When Ni substituting for Co in a sheet of CoO2 (1 in 12) is calculated with BEEF-vdW, the work function is 8.07 eV. When the (110) tetragonal Pd$_8$Cu surface [I4/mmm] (17.3 Å film) is calculated with HSE06, the work function is 5.06 eV. When a (001) film of Hf2Sn (about 14 Å thick, with Nb for the outermost Hf) is calculated with LDA, the work function is 3.99 eV. We ran GAM on a slab model of the (100) surface of Ca$_2$Cu$_2$Ga (about 8 Å thick, with Cd for the outermost Ca) and found that its work function is 4.22 eV. When the (110) tetragonal Ir$_3$Pt surface [P4/mmm] (3.8 Å film) is calculated with r2SCAN, the work function is 5.84 eV. We ran r2SCAN on a slab model of the (100) surface of Co$_2$PtSi$_2$ (about 13 Å thick (on the ordered crystal's own axes), with Ni for the outermost Co) and found that its work function is 5.05 eV. We ran v2-sregTM on the (100) tetragonal Ag$_3$In surface [I4/mmm] (4.2 Å film) and found that its work function is 4.27 eV. When the (001) orthorhombic Ti$_6$Co$_5$Cu surface [Immm] (12.5 Å film) is calculated with r2SCAN (remark: doubtful), the work function is 4.16 eV. We ran r2SCAN on the (001) tetragonal WCo$_8$ surface [I4/mmm] (3.5 Å film) and found that its work function is 4.51 eV. We ran PBEsol on a slab model of the (0001) surface of elemental rhodium (about 13 Å thick, with Pd for the outermost Rh) and found that its work function is 5.20 eV. When the (001) monoclinic Ga$_3$P$_2$As surface [C2/m] (10.0 Å film) is calculated with r2SCAN+rVV10, the work function is 4.53 eV. We ran HSE06 on the (110) cubic HfZrRuRh surface [F$\bar{4}$3m] (9.1 Å film) and found that its work function is 4.24 eV. We ran optB88-vdW on the (100) tetragonal Ti$_2$CuH$_2$ surface [I4/mmm] (7.8 Å film) and found that its work function is 4.01 eV. We ran LDA on Bi at the As position (Bi$_{As}$) in a sheet of Ni$_5$AsTe$_2$ (1 in 4) and found that its work function is 4.23 eV. We ran r2SCAN+SOC on the (100) surface of Ti2PdSi2 [P4/mbm] (6.2 Å film) and found that its work function is 3.78 eV. When the (11-20) surface of VCo2Si3 [R3m] (5.6 Å film) is calculated with r2SCAN, the work function is 4.65 eV. When the (100) tetragonal YPt$_2$Cu surface [I4/mmm] (8.2 Å film) is calculated with HSE06, the work function is 3.54 eV. We ran r2SCAN+SOC on the (10$\bar{1}$0) hexagonal Y$_3$CuAl$_3$Si$_2$ surface [P$\bar{6}$2m] (11.9 Å film) and found that its work function is 2.94 eV. When the (0001) rhombohedral indium sesquitelluride surface [R$\bar{3}$c] (13.3 Å film) is calculated with r2SCAN (remark: doubtful), the work function is 5.73 eV. When the (100) surface of TaPd [P4/nmm] (8.2 Å film) is calculated with PBEsol, the work function is 4.17 eV. We ran rMS-RPBEl on the (100) surface of Y2Pd2Au [P4/mbm] (3.7 Å film) and found that its work function is 3.50 eV. When the (110) cubic MgPtPdAl surface [F$\bar{4}$3m] (13.1 Å film) is calculated with r2SCAN, the work function is 4.48 eV. When the (001) orthorhombic HfZr$_5$In$_6$ surface [Immm] (19.8 Å film) is calculated with r2SCAN, the work function is 3.90 eV. We ran HSE06 on the (110) surface of Au7Ag2In2 [C2/m] (12.4 Å film) (remark: doubtful: the cells may differ in a second way, such as a distortion that only some of them made, so their differences needn't come from the stated change) and found that its work function is 4.36 eV.